With LDA, we obtain for a 2D slab of GeBiSbSe<sub>4</sub> (R3m, No. 160) (1 layer) a cleaving energy of 0.37 J/m^2.
Calculations on WMoAl10 (P312) with PBE yield a mean density of states in a window of roughly ±0.4 eV centred on E<sub>F</sub> of 0.188 states/eV per atom.
With HSE06@PBE, we obtain for the (010) surface of Y<sub>2</sub>GaAlN<sub>4</sub> (Cm, No. 8) (7.0 Å film) a calculated direct band gap of 2.581 eV.
Calculations on Li<sub>2</sub>TaNbO<sub>6</sub> (C2, No. 5) with PBE (remark: doubtful) yield an orientationally averaged effective hole mass (harmonic average) of 1.464 m₀.
Calculations on MoTeSe (C2/m, No. 12) with r2SCAN+D3(BJ) yield a length of lattice vector a of 28.00 Å, a lattice parameter b of 3.414 Å, a lattice parameter c of 5.896 Å, a ρ<sub>calc</sub> of 7.240 g cm⁻³, a mean nearest-neighbour (NN) spacing of 2.590 Å and an angle between the a and c axes of the conventional cell of 99.92 °.
Calculations on InAl<sub>2</sub>P<sub>3</sub> (P3m1, No. 156) with r2SCAN yield a calculated bandgap of 0.00 eV.
Calculations on the (11-20) surface of Sn<sub>2</sub>CGe (P3m1, No. 156) (7.9 Å film) with PET-MAD-S 1.6 (machine-learned potential) yield a γ<sub>surf</sub> of 0.53 J/m^2.
With PBE+D3(BJ), we obtain for a neutral O interstitial in α-PbO2-type GeO2 (Pbcn) (24-atom cell, O-rich) (remark: doubtful: it includes the strain energy of another functional's geometry) an energy of formation of 4.45 eV.
With PBEsol, we obtain for MgSiO3 (C2/m) a length of lattice vector a of 12.53 Å, a lattice parameter b of 2.902 Å and a lattice parameter c of 5.607 Å.
Calculations on the (010) surface of RuAl<sub>2</sub>N<sub>3</sub> (Pmmn, No. 59) (4.2 Å film) with PBEsol yield a vacuum work function of 3.92 eV.
With optB88-vdW, we obtain for TiNbRu2 (Fm-3m) (remark: doubtful: it includes the strain energy of another functional's geometry) a ΔE<sub>f</sub> of -0.48 eV per atom.
Measurements on bulk BaO (NaCl type, Fm-3m) find a smallest direct gap of 3.98 eV (single crystal, 2 K, direct gap at X point). Calculations on the (001) surface of B1 BaO (14.0 Å film) with HSE06@PBE yield a calculated direct band gap of 3.386 eV.
With PBEsol, we obtain for the (110) surface of Ti<sub>2</sub>ZnSn (Pmmm, No. 47) (4.7 Å film) a mean density of states in a window of roughly ±0.2 eV centred on E<sub>F</sub> of 1.298 states/eV per atom.
With PBEsol, we obtain for Pb substituting for Bi in NiAs-type NiBi (P63/mmc) (1 in 16) a length of lattice vector a of 4.105 Å, a lattice parameter c of 5.160 Å, an average distance from the impurity site to the 6 nearest atoms of 2.707 Å and a relative change in volume per atom of -0.130 %.
With PBEsol, we obtain for a sheet of HfPt2S6 (P-31m) (2 layers) an orientationally averaged effective hole mass (harmonic average) of 0.969 m₀.
Calculations on a neutral As vacancy (site 1 of 6) in InGaAlAs<sub>3</sub> (P1, No. 1) (24-atom cell, from the pure elements) with PBE yield an energy of formation of 2.73 eV.
With LDA, we obtain for a neutral Ti vacancy in TiSiN2O (P1) (30-atom cell) a mean outward displacement of first-shell atoms from the defect site of 0.233 Å and a largest host-atom relaxation distance of 0.785 Å.
Calculations on Ni substituting for Co in Nb<sub>2</sub>MnCoSb<sub>2</sub> (R3m, No. 160) (1 in 4) with PBE yield a length of lattice vector a of 4.253 Å, a lattice parameter c of 20.55 Å, an average distance from the impurity site to the 8 nearest atoms of 2.627 Å and a relative change in volume per atom of 0.428 %.
Calculations on MgRh6P4 (P-6m2) with PBEsol yield a mean density of states in a window of roughly ±0.4 eV centred on E<sub>F</sub> of 0.438 states/eV per atom.
With r2SCAN, we obtain for O substituting for N (site 1 of 3) in Hf<sub>3</sub>CN<sub>2</sub> (P2/m, No. 10) (12.5% O) a mean density of states in a window of roughly ±0.4 eV centred on E<sub>F</sub> of 0.257 states/eV per atom.
Calculations on Al6As5P (P31m) with r2SCAN (remark: doubtful: it includes the strain energy of another functional's geometry) yield an alloy formation enthalpy from the P63mc parent compounds AlP and AlAs of 2.006 meV atom⁻¹.
With LDA, we obtain for the (11-20) surface of hexagonal WN (P-6m2, No. 187) (4.3 Å film) (remark: doubtful: it includes the strain energy of another functional's geometry) a γ<sub>surf</sub> of 2.63 J/m^2.
With HSE06@PBE, we obtain for the (100) surface of HfSnS<sub>4</sub> (P2<sub>1</sub>, No. 4) (18.6 Å film) an ionization energy of 7.00 eV.
Calculations on a 2D slab of WSSe (P-3m1, No. 164) (2 layers) with PBE yield an electron affinity χ of 3.37 eV.
Calculations on ScGaAl<sub>6</sub>N<sub>8</sub> (P1, No. 1) with r2SCAN (remark: doubtful: it includes the strain energy of another functional's geometry) yield a ΔE<sub>f</sub> of -1.54 eV per atom.
Experimentally, SnS2 (P-3m1) has a smallest direct gap of 2.88 eV (CdI2 type, single crystal, forbidden direct transitions, optical absorption). With HSE06, we obtain for 2H-SnS2 (P-3m1) a calculated direct band gap of 2.652 eV.
With MACE-MPA-0 (machine-learned potential), we obtain for La2GaAl2As (Imm2) a ΔE<sub>f</sub> of -0.75 eV per atom.
Calculations on the (11-20) surface of Al2PSb (P3m1) (8.2 Å film) with r2SCAN+D3(BJ) yield an ionization energy of 5.33 eV.
With r2SCAN+rVV10, we obtain for the (110) surface of LiRh2As (Fm-3m) (8.3 Å film) a mean density of states in a window of roughly ±0.2 eV centred on E<sub>F</sub> of 0.516 states/eV per atom.
Calculations on a 2D slab of CrGaS<sub>2</sub>Br<sub>2</sub> (Pmm2, No. 25) (1 layer) with PBEsol yield an electron affinity χ of 5.46 eV.
With PBE+D3(BJ), we obtain for a sheet of TiSn4S10 (C2/m) (2 layers) an ionization energy of 6.47 eV.
With PBE, we obtain for a (100)-oriented slab of Sc<sub>3</sub>In<sub>2</sub>N<sub>5</sub> (about 9 Å thick ({211} on the underlying cubic axes), with Ga for the outermost Sc) an ionization energy of 4.57 eV.